{"formula": "AgAlSiSe4", "sg": "I-4", "xc": "DFT (PBEsol)", "compression modulus [GPa]": 38}
{"formula": "Ti3Si4Ge2", "sg": "C2", "xc": "PET-OMAD-S (machine-learned potential)", "compression modulus [GPa]": 131}
{"formula": "rubidium potassium sodium antimonide (RbKNaSb)", "sg": "#187", "xc": "DFT (PBEsol)", "compression modulus [GPa]": 14}
{"formula": "B1 aluminium phosphide", "xc": "DFT (PBEsol)", "compression modulus [GPa]": 109, "measured": "AlP (F-43m): bulk modulus 95 GPa"}
{"formula": "TaZr4W5 intermetallic", "sg": "#123", "case": "fixed TaNb4W5 cell", "xc": "r2SCAN meta-GGA", "compression modulus [GPa]": 247}
{"formula": "Sn2PtSe6", "sg": "P-3m1", "xc": "r2SCAN+rVV10", "compression modulus [GPa]": 37}
{"formula": "TaW7", "sg": "Cmmm", "xc": "DFT (PBEsol)", "compression modulus [GPa]": 310}
{"formula": "ScPtCuSn", "sg": "F-43m", "xc": "r2SCAN meta-GGA", "compression modulus [GPa]": 138}
{"formula": "AlNbO4 (aluminium niobate)", "sg": "#13", "xc": "MACE-MPA-0 (machine-learned potential)", "compression modulus [GPa]": 188}
{"formula": "Na2LiAg3C6", "sg": "R32", "xc": "PET-OMat-S+D3(BJ) (machine-learned potential)", "compression modulus [GPa]": 30}
{"formula": "zirconium zinc antimonide (ZrZn2Sb)", "sg": "#119", "xc": "PET-OMAD-S (machine-learned potential)", "compression modulus [GPa]": 98}
{"formula": "CsRb3P2I10", "sg": "#25", "xc": "HSE06 hybrid DFT", "compression modulus [GPa]": 8}
{"formula": "PuRu2", "sg": "P63/mmc", "xc": "r2SCAN meta-GGA", "remark": "doubtful", "compression modulus [GPa]": 169}
{"formula": "calcium tantalum platinum silicide (Ca2TaPt4Si3)", "sg": "#115", "xc": "DFT (PBEsol)", "compression modulus [GPa]": 144}
{"formula": "CrPt intermetallic", "sg": "#51", "case": "fixed VPt cell", "xc": "DFT (PBEsol)", "compression modulus [GPa]": 223}
{"formula": "zinc indium antimonide (Zn2InSb2)", "sg": "#139", "xc": "DFT (PBEsol)", "compression modulus [GPa]": 40}
{"formula": "MgTiNi4 intermetallic", "sg": "#216", "case": "fixed MgZrNi4 cell", "xc": "SevenNet-l3i5 (machine-learned potential)", "compression modulus [GPa]": 116}
{"formula": "magnesium mercury sulfide (MgHg5S6)", "sg": "#21", "xc": "BEEF-vdW", "compression modulus [GPa]": 46}
{"formula": "SnGeS4", "sg": "#112", "xc": "r2SCAN meta-GGA", "compression modulus [GPa]": 29}
{"formula": "Ti3C2O", "sg": "#12", "xc": "r2SCAN meta-GGA", "compression modulus [GPa]": 249}
{"formula": "Ir4Sb4TeS3", "sg": "#146", "xc": "MACE-MPA-0+D3(BJ) (machine-learned potential)", "compression modulus [GPa]": 161}
{"formula": "Fe3Rh intermetallic", "sg": "#225", "xc": "DFT (PBEsol)", "compression modulus [GPa]": 204}
{"formula": "barium indium tin oxide (BaIn2SnO6)", "sg": "#148", "xc": "DFT (PBEsol)", "compression modulus [GPa]": 90}
{"formula": "hafnium tin sulfide (Hf4SnS10)", "sg": "#12", "xc": "PET-OMAD-S+D3(BJ) (machine-learned potential)", "compression modulus [GPa]": 47}